monoclinic MoV₃S₈ (No. 12)
functional: GGA-PBEsol
average DOS within approximately ±0.4 eV of the Fermi level: 0.749 states/eV per atom

orthorhombic NbTaSi₄ (No. 22)
functional: GGA-PBEsol
average DOS within approximately ±0.2 eV of the Fermi level: 0.315 states/eV per atom